Relaxed structures from a DFT study of Ga on Hf's site next to Ta on Hf's site in HfZrO4 (Pc); polar orthorhombic phase, Hf and Zr in alternate (001) planes

They can include metastable forms, forms that only their symmetry keeps from distorting, and reference structures, such as a clean host or a free molecule. Many lattices were held, and may come from another functional. Learned potentials proposed many of the starting structures, and made any amorphous part.

A supercell with the defect (1 Ga, 22 Hf, 96 O, 1 Ta and 24 Zr atoms, charge -2), relaxed in r2SCAN:
144
Lattice="-5.2731 -10.1022 5.0861 -5.25 5.0511 -10.1482 5.2808 -5.0511 -10.1641" pbc="T T T"
Zr -0.153 -1.144 -17.861
O -1.382 -4.863 -16.482
O -1.37 0.197 -16.503
O -0.704 -2.179 -15.951
Hf 0.19 -3.869 -15.257
Hf -2.428 -6.23 -15.224
Hf -2.43 -1.165 -15.242
O -3.818 -5.248 -13.961
O -1.189 -4.848 -13.958
O -1.189 0.195 -13.978
O -3.797 -0.17 -13.94
O -4.555 -7.984 -13.419
O -1.922 -7.237 -13.42
O -4.564 -2.882 -13.417
O 0.674 -2.88 -13.443
O -1.943 -2.158 -13.421
Zr -2.81 -8.955 -12.77
Zr -5.395 -6.296 -12.704
Zr -0.157 -6.239 -12.692
Zr -2.786 -3.867 -12.689
Zr 2.446 -3.864 -12.705
Zr -0.151 -1.176 -12.72
Zr -2.772 1.217 -12.67
O 3.513 -5.164 -11.595
O -4.032 -10.304 -11.463
O -1.397 -9.908 -11.439
O -4.056 -5.245 -11.406
O 1.072 -5.205 -11.386
O -1.47 -4.874 -11.398
O -4.021 -0.177 -11.389
O -1.368 0.195 -11.42
O -3.35 -7.927 -10.891
O -0.723 -7.252 -10.852
O -5.975 -7.247 -10.87
O 1.907 -2.867 -10.862
O -3.363 -2.846 -10.864
O -5.973 -2.198 -10.861
O -0.735 -2.193 -10.904
O -3.204 2.074 -10.611
Hf -2.439 -11.273 -10.174
Hf -5.078 -8.937 -10.179
Hf 0.185 -8.937 -10.166
Hf -2.467 -6.252 -10.16
Hf -2.447 -1.16 -10.163
Hf 2.744 -6.235 -10.11
Hf -5.092 -3.89 -10.145
Hf 0.132 -3.861 -10.146
Hf -5.062 1.171 -10.093
O -3.838 -10.29 -8.921
O -1.202 -9.906 -8.904
O -3.833 -5.25 -8.888
O 1.372 -5.248 -8.876
O -6.458 -4.881 -8.861
O -1.221 -4.866 -8.88
O 3.966 -4.875 -8.922
O -3.827 -0.234 -8.86
O -6.45 0.165 -8.863
O -1.188 0.174 -8.899
O -4.554 -7.932 -8.354
O 0.7 -7.923 -8.356
O -7.146 -7.251 -8.363
O -1.916 -2.183 -8.371
O -1.949 -12.253 -8.347
O 3.334 -7.253 -8.32
O -1.935 -7.215 -8.33
O -4.552 -2.911 -8.32
O 0.703 -2.88 -8.347
O -7.165 -2.208 -8.337
O -4.589 2.122 -8.247
Zr -0.162 -11.302 -7.605
Zr -2.782 -8.923 -7.629
Zr 2.483 -8.934 -7.604
Zr -5.391 -6.218 -7.614
Zr -0.148 -6.227 -7.602
Zr -2.76 -3.873 -7.611
Zr 2.497 -3.879 -7.65
Zr -5.401 -1.211 -7.586
Zr -0.138 -1.184 -7.619
Zr -2.784 1.175 -7.614
Zr -8.09 -3.892 -7.525
O -8.764 -5.767 -6.521
O -4.026 -10.303 -6.349
O 1.232 -10.286 -6.332
O -1.41 -9.862 -6.334
O -3.978 -5.254 -6.328
O 1.242 -5.229 -6.315
O -6.536 -4.823 -6.276
O -1.376 -4.849 -6.315
O -4.017 -0.188 -6.317
O -1.388 0.189 -6.34
O -0.728 -12.218 -5.804
O -3.357 -7.906 -5.795
O 1.908 -7.905 -5.785
O -5.971 -7.234 -5.77
O -0.71 -7.243 -5.784
O 1.926 -2.852 -5.771
O -8.494 -2.847 -5.806
O -3.317 -2.849 -5.792
O -0.699 -2.19 -5.811
O -3.333 2.181 -5.765
O -5.913 -2.153 -5.734
Ga 0.173 -13.9 -5.233
Hf -2.434 -11.29 -5.09
Hf -5.064 -8.953 -5.074
Hf 0.176 -8.94 -5.078
Ta -7.636 -6.247 -5.068
Hf -2.43 -6.227 -5.074
Hf -5.03 -3.866 -5.07
Hf 0.205 -3.838 -5.028
Hf -2.414 -1.162 -5.043
O -9.006 -5.382 -3.891
O -3.836 -10.285 -3.825
O -1.194 -9.921 -3.808
O -3.803 -5.232 -3.805
O -6.446 -4.914 -3.831
O -1.173 -4.884 -3.8
O -3.845 -0.211 -3.798
O -1.197 0.235 -3.817
O -4.555 -7.937 -3.277
O -1.929 -7.226 -3.264
O -1.877 -2.212 -3.307
O -1.962 -12.248 -3.25
O -7.164 -7.248 -3.246
O -4.565 -2.896 -3.233
O 0.72 -2.856 -3.189
Zr -2.771 -8.93 -2.538
Zr -5.392 -6.247 -2.514
Zr -0.142 -6.233 -2.52
Zr -2.755 -3.854 -2.532
Zr -0.139 -1.064 -2.371
O -4.033 -10.292 -1.266
O -1.416 -9.911 -1.237
O -4.037 -5.249 -1.242
O -1.404 -4.861 -1.233
O -3.357 -7.895 -0.744
O -5.989 -7.237 -0.709
O -3.357 -2.87 -0.724
O -0.648 -2.169 -0.607
Hf -2.462 -11.267 0.023
Hf -5.082 -8.933 0.005
Hf -2.456 -6.24 0.027
O -3.865 -10.243 1.244
O -3.83 -5.219 1.269
O -4.551 -7.873 1.769
